(101)-oriented α-cristobalite SiO$_2$ with 2.4 O–TMS and 2.4 OH surface groups per 100 Å², band of the antisymmetric deformation of CH3 bonded to Si (6 modes per cell) at the reacting site after the step O-H* + HfCl4 → O-HfCl3* + HCl, 1.6 nm² supercell by r2SCAN+rVV10 (remark: such values missed their lab check in r2SCAN+rVV10; one of several forms of this termination; the product may have lower forms) → position of the band's lowest-lying mode in the harmonic approximation 1435 1/cm, maximum harmonic wavenumber among the band's modes 1450 1/cm
Si(111), with one OH on each top Si atom, band of the rock of CH3 bonded to Si (the highest in wavenumber of 3 such; 3 modes per cell) at the reacting site after the step O-H* + SiMe3(NMe2) → O-SiMe3* + HNMe2, 1.2 nm² cell by r2SCAN+rVV10 (remark: an idealized termination; the product may have lower forms) → position of the band's lowest-lying mode in the harmonic approximation 848 1/cm, maximum harmonic wavenumber among the band's modes 869 1/cm, harmonic IR band position for out-of-plane polarization 867 1/cm, harmonic wavenumber for an electric field parallel to the surface 856 1/cm